c-[C(CC)CHCHCHCHCH]* + O* → c-[C(CC)CCHCHCHCH]* + OH* on Mo(111) was studied in r2SCAN+rVV10//rev-vdW-DF2 (remark: the same calculation in rev-vdW-DF2 missed its lab check), where its activation barrier from reactants adsorbed at infinite separation equals 1.29 eV.

Within rev-vdW-DF2, the reaction cyclo[C(CHC)CH(O)CHCCHCH]* + O* → cyclo[C(CHC)CH(O)CHCCCH]* + OH* on Ru(10-11) (remark: this method missed its lab check) is found to have an activation barrier from reactants adsorbed at infinite separation of 1.95 eV.